First-principles data

At the HSE06 level, tetragonal Al₂Ga₃N₂Sb₃ in I4̄m2, no. 119 shows a theoretical energy band gap of 0.00 eV. At the PET-MAD-S 1.6 (machine-learned potential) level, orthorhombic C₃GeSnV₃ in Amm2, no. 38 shows a cell volume per atom of 14.8 Å^3/atom. At the HISS+SOC level, triclinic ordered AgIn₀.₅Ga₀.₅Se₀.₅Te₁.₅ in P1, no. 1 (under 6 GPa pressure) shows a theoretical energy band gap of 1.60 eV. According to r²SCAN, hexagonal MoP in P6̄m2, no. 187 (+3% shear deformation between [0001] and [112̄0]) has an intrinsic resistivity at 300 K of 11.4 μΩ·cm.